First-principles data

Calculations on Si_Hf-Ti_Hf in hafnium oxide (HfO₂) (Pca2₁) (charge +1, spin 1/2, about C1 symmetry, nucleus: Hf with 7 O at 2.00 to 2.58 Å, 2.58 Å from the atom with the most spin) with PBEsol on HSE06 geometries (remark: a lower, rearranged state exists; the electron may be partly the host's own) yield an atomic spin population (Voronoi partitioning) of -0.003 electrons.

Calculations on the transition state of the gas-phase protolysis SiH(CH3)2(OH) + H2O → SiH(CH3)(OH)2 + CH4 (singlet path) with ωB97X-D3(BJ) yield a magnitude of the imaginary vibrational frequency of 1345 1/cm, a silicon–hydrogen interatomic distance for the additional bond joining the reactants of 1.83 Å, a Mayer bond order of the extra silicon–hydrogen bond connecting the two reactant fragments of 0.15 and a q_Hirshfeld (first reactant fragment) of -0.03 e.

With RPBE, we obtain for cluster of 2 Re atoms on Ti(0001) (most stable structure located, not reacted with the substrate) (remark: the same calculation in r2SCAN+rVV10 missed its lab check; the slab's magnetism may be an artefact) a −E_form per atom of the adsorbed cluster, relative to isolated adatoms (positive = stable) of 0.09 eV, a ΔE for detaching one adatom to infinite separation on the surface of 0.17 eV, an excess energy per atom relative to the bulk metal of 1.06 eV and a binding energy per atom relative to free atoms (positive = bound) of 5.98 eV.

Calculations on V_O-Hᵢ in hexagonal lanthanum oxide (charge -3, spin 1, on the O site with 4 La at a mean 2.39 Å, about C3v symmetry, nucleus: La with 6 O at 2.41 to 2.87 Å, 3.71 Å from the atom with the most spin) with DD-PBE0 on HSE06 geometries (remark: hardly checked against measurements for such a metal; not fully relaxed; the orbital term is left out, and may be large; the isotropic part lacks core polarization) yield an isotropic hyperfine constant a_iso of ¹³⁹La of -87.2 MHz and a ¹³⁹La dipolar hyperfine term A_dip (A∥ = A_iso + 2A_dip) of 1.65 MHz.